Computed values

With TASK, we obtain for an O vacancy near the interface of amorphous SiO2 on amorphous InGaZnO4 (6.4 Å into the amorphous InGaZnO4 from interface 1, at a site bonded to 1 Ga + 1 In + 1 Zn) (remark: one site in one model; a nearby site is lower; a lower state of another sort isn't counted; a lower structure may be missing; the same calculation in HSE06 missed its lab check) an effective correlation energy U (charge +1) of -1.05 eV. Calculations on the H interstitial at the SiO2/Si0.75Ge0.25(001) interface (Si0.75Ge0.25 strained to Si) (1.9 Å into the amorphous SiO2 from interface 2, bonded to 1 O at charge +1, bonded to 1 Si at charge -1) with HSE06 (remark: one site in one model; a lower state of another sort isn't counted; the H stays a proton, with its electrons on the stack's own atoms; its depth differs with its charge; this method missed its lab check) yield an effective correlation energy U (charge 0) of -0.24 eV. With TASK, we obtain for Si on C's site near the interface of SiO2 on the polar faces of 4H-SiC (3.0 Å into the 4H-SiC from interface 2, the C face, (000-1), of 4H-SiC against SiO2, at a site bonded to 4 Si) (remark: one site in one model; the same calculation in HSE06 missed its lab check) an effective correlation energy U (charge 0) of 2.78 eV and an effective correlation energy U (charge -1) of -0.21 eV. Calculations on amorphous InGaZnO4 with one O atom replaced by N (at an O site originally bonded to Ga at 1.81 Å, Zn at 2.00 Å, In at 2.10 Å) with r2SCAN (remark: a learned potential made the glass; not checked against measurements, and a related check on crystals missed; a single hole may be bound too weakly; one site in one model) yield an effective correlation energy U of 0.26 eV. With r2SCAN, we obtain for interstitial oxygen close to the interface of o-HfO2(100) with amorphous SiO2 (6.2 Å into the amorphous SiO2 from interface 2, bonded to 2 Si at charge 0, bonded to 2 Si at charge -2) (remark: one site in one model; the defect moves or rebonds away from this site; its depth differs with its charge; the same calculation in HSE06 missed its lab check) an effective correlation energy U (charge -1) of -0.44 eV. Calculations on (O2)_i in amorphous In–Ga–Zn–O (In:Ga:Zn = 5:1:3) (at a site beside a void where it rests at charge 0 as a triplet O2 molecule, with O bonded to no metal, and O bonded to In at 2.59 Å) with HISS (remark: a learned potential made the glass; not checked against measurements, and a related check on crystals missed; one site in one model) yield an effective correlation energy U of 0.54 eV. With HSE06, we obtain for O-vacancy defect near the interface of an amorphous Al2O3 film on amorphous SiO2 (5.9 Å into the amorphous SiO2 from interface 2, at a site bonded to 2 Si) (remark: one site in one model; not converged with the cell's size; this method missed its lab check) an effective correlation energy U (charge +1) of -2.17 eV. Calculations on interstitial O in amorphous In-Ga-Zn oxide (In:Ga:Zn = 1:1:2) (at a site where it rests at charge 0 as a peroxide ion, with O bonded to Ga at 1.97 Å, Ga at 2.05 Å, and O bonded to Ga at 1.92 Å, Zn at 1.95 Å) with HSE06 (remark: a learned potential made the glass; not checked against measurements, and a related check on crystals missed; a single hole may be bound too weakly; one site in one model; includes a lasting rearrangement of the glass) yield an effective correlation energy U of -0.86 eV.